Calculated properties

1. non-crystalline Zr2Al2O7, reaction Zr-O + HBr → Zr-Br + H-O of one molecule with one Zr-O bond, at one 2.17 Å bond picked for a low transition state and for a low product, with the attacked Zr bonded to 7 O, and the leaving O to 1 Al and 2 Zr at angles of 99° and 138° to the bond, in the product: r2SCAN+rVV10 (remark: a learned potential made the glass; other bonds change too; the molecule falls apart with no barrier; the attacked bond doesn't fully break) distance from the attacked Zr to the leaving O 2.32 Å, distance from the attacked Zr to the molecule's Br 2.80 Å, distance from the molecule's Br to the transferred H 2.97 Å, distance from the leaving O to the transferred H 0.98 Å